Simulation summary

When tetragonal cesium rubidium fluoride (Cs2RbF3) (I4/mmm, No. 139) ((110)-plane biaxial strain: +1.2%) is calculated with PBE, the wavenumber of the lowest-lying optical phonon at the Brillouin zone centre (negative if imaginary) is 36.78 cm-1 and the mean electronic dielectric constant ε∞ is 2.205. We ran PBE on orthorhombic intermetallic NbMo (Cmmm, No. 65) (applied [010]–[100] shear of +1.5%) and found that its wavenumber of the lowest-lying optical phonon at the Brillouin zone centre (negative if imaginary) is 190.0 cm-1. When orthorhombic cobalt hafnium niobium silicide (Co4HfNbSi4) (Cmmm, No. 65) ((010)-plane biaxial strain: +2.4%) is calculated with PBE, the density of states N(E) averaged over approximately EF ± 0.2 eV is 0.627 states/eV per atom, the elastic strain energy is 15.41 meV per atom and the half-trace of the in-plane stress tensor (compression negative) is 7.409 GPa. We ran rev-vdW-DF2 on zinc blende Sn0.5Ge0.5 and found that its volume is 30.4 Å³/atom. We ran optB88-vdW on monoclinic ordered VTa0.5Nb0.5S4 (C2/m, No. 12) and found that its volume is 18.2 Å³/atom. We ran PBEsol on Heusler MnNi2Si and found that its E_form is -0.38 eV per atom. When tetragonal cesium iron fluoride (CsFe2F7) (I4/mcm, No. 140) is calculated with PBE+U, the net magnetization is 0.00 μB/atom. We ran Stillinger-Weber (force field) on hexagonal ordered Cd0.5Zn0.5Se (P63mc, No. 186) (remark: without LO-TO splitting) and found that its highest Γ-point phonon frequency is 318 cm-1.